Computed values

bare Re(0001) facet, reaction NH3 → NH2* + H* (dissociative adsorption), 1.05 nm² supercell by r2SCAN+rVV10 → Bader charge of the reacting N atom at the transition state -1.13 e, Bader charge of the reacting H atom at the transition state 0.03 e